Simulation summary

According to r²SCAN+rVV10, CaCd₇Te₁₆ in No. 148 has a magnetization M of 0.00 μ_B/atom.
At the r²SCAN+rVV10 level, the AgCuSnTe₃(102) surface in No. 11 shows an electron work function of 5.06 eV.
According to rev-vdW-DF2, BiAsTe₂S in No. 160 has a ΔH_f of -0.16 eV per atom.
At the Boltzmann equation in the hybrid HSE06 level, ordered Hf₀.₂₅Zr₀.₇₅O₂ in No. 1 shows a proportion of lattice thermal conductivity due to interband phonon tunnelling at 300 K (Boltzmann transport, HSE06) of 6.00 %, a κ_ph anisotropy ratio (max/min, 300 K, HSE06-BTE) of 1.17, a κ_L along the lowest-κ direction at 300 K (HSE06, BTE) of 7.54 W m-1 K-1, a HSE06-BTE average phonon linewidth normalized by frequency at 300 K of 1.90 % and an orientation-averaged phonon thermal conductivity at 300 K calculated with the HSE06 hybrid functional of 8.1 W m-1 K-1.